First-principles data

When a Ca dopant on a Sb site (Ca_Sb) (3-fold site) in monoclinic AsS2Sb2 in C2/m (substitution level 1/12) is calculated with r²SCAN+D3(BJ), the substitution energy is -2.52 eV.

We ran MACE-MPA-0 (machine-learned potential) on Nb substituting for Mo (site 2 of 2) in TiMoC in R3m (1 in 8) and found that its substitution energy is -0.34 eV.

We ran PET-MAD-S 1.6 (machine-learned potential) on an In dopant on a Sn site (In_Sn) (site 6 of 7) in orthorhombic Ge2Si5Sn7 in Imm2 (substitution level 1/14) and found that its substitution energy is 0.00 eV.

We ran DFT (LDA) on Y substituting for Hf (6-fold site) in Hf3Si2 in P4/mbm (1 in 18) (remark: doubtful: it includes the strain energy of another functional's geometry) and found that its substitution energy is 0.66 eV.

We ran MACE-MPA-0 (machine-learned potential) on a Mo dopant on a Si site (Mo_Si) in epsilon-iron monosilicide in P213 (substitution level 1/16) and found that its substitution energy is 1.90 eV.

When a Si dopant on an As site (Si_As) (next to 6 Ti) in hexagonal AsCNbTi in P-6m2 (substitution level 1/8) is calculated with DFT (r2SCAN), the substitution energy is 1.39 eV.

When a S dopant on an O site (S_O) (next to 1 Bi) in orthorhombic Ba2BiKO5 in Immm (substitution level 1/20) is calculated with DFT (r2SCAN), the substitution energy is 1.72 eV.

When an As dopant on a Te site (As_Te) in monoclinic HfS2Te2V in P2/m (substitution level 1/8) is calculated with DFT (r2SCAN) (remark: doubtful: it includes the strain energy of another functional's geometry), the substitution energy is 0.98 eV.